Compound & Case & Functional & Remark & Desorption energy [eV] \\
\hline
β2(2×4) GaAs (001) slab with an otherwise bare surface & reaction H* → H(g) (desorption of a radical) at a surface Ga atom at the trench's edge, a neighbouring As bears nothing, 2.55 nm² cell & HSE06-D3(BJ)//r2SCAN+rVV10 & not checked against measurements & 1.74 \\